Simulation summary

## ErIrGa (Pnma), (100) surface, ending in Er over Ga
r2SCAN meta-GGA results
azimuthally averaged tensile surface stress: 1.9 N/m

## GeSn₃Te₄ (R3m, No. 160), one germanium and one tin atom with their lattice sites swapped, charge: 0
r2SCAN+rVV10 results
energy cost of swapping two nearby atoms: -0.04 eV